First-principles data

r2SCAN+rVV10 on rescaled r2SCAN geometries gives vacancy-trapped sulfur in hexagonal Ti in No. 194 (remark: not checked against measurements) a log10 of the vacancies per host atom needed to trap half of the S (100 °C) of -22.8, a log10 of the vacancies per host atom needed to trap half of the S (400 °C) of -13.2 and a log10 of the vacancies per host atom needed to trap half of the S (800 °C) of -8.7. r2SCAN gives vacancy-trapped sulfur in cubic W in No. 223 (the lowest of the inequivalent W sites) (remark: not checked against measurements) a log10 of the vacancies per host atom needed to trap half of the S (100 °C) of -76.9, a log10 of the vacancies per host atom needed to trap half of the S (400 °C) of -43.0 and a log10 of the vacancies per host atom needed to trap half of the S (800 °C) of -27.2. RPBE on rescaled r2SCAN geometries gives S bound to the Al vacancy in cubic AuAl2 in No. 225 (remark: not checked against measurements; the lowest interstitial has a host atom off its site, which may take a high barrier to reach; in the undisturbed crystal it would dissolve less, bind to vacancies more strongly and perhaps move faster) a log10 of the vacancies per host atom needed to trap half of the S (100 °C) of -22.1, a log10 of the vacancies per host atom needed to trap half of the S (400 °C) of -12.3 and a log10 of the vacancies per host atom needed to trap half of the S (800 °C) of -7.7. r2SCAN on rescaled RPBE geometries predicts that vacancy-trapped sulfur in cubic Co in No. 225 (ferromagnetic) (remark: not checked against measurements; it has a very soft mode at the vacancy, so its vibrations are rough; this functional tends to overestimate metals' moments) has a log10 of the vacancies per host atom needed to trap half of the S (100 °C) of -50.9, a log10 of the vacancies per host atom needed to trap half of the S (400 °C) of -29.4 and a log10 of the vacancies per host atom needed to trap half of the S (800 °C) of -19.5.